Calculated properties

- FeRh3 [P63/mmc, #194]: PBEsol (remark: not the ground state) atomic volume 13 A^3/atom
- Nb3Cu [Cmmm, #65]: PBEsol transverse sound velocity v_t of the polycrystalline aggregate 2.385 km s⁻¹, elastic Debye temperature θ_D 317.3 K
- In2Al4P3Bi3 [P3m1, #156]: r2SCAN mass density 5.290 g cm⁻³, nearest-neighbor distance averaged over all atoms 2.523 angstrom, cell length a 4.260 angstrom, length of lattice vector c 21.12 angstrom, mean distance between the bismuth site and the 4 closest atoms 2.745 angstrom
- Ta6NbWC4N4 [Fmm2, #42], +2% uniaxial strain along [010]: r2SCAN cell length a 5.728 angstrom, length of lattice vector b 6.071 angstrom, length of lattice vector c 20.45 angstrom, mass density 13.70 g cm⁻³, nearest-neighbor distance averaged over all atoms 2.221 angstrom, shortest W–X distance (X in the first shell) 2.224 angstrom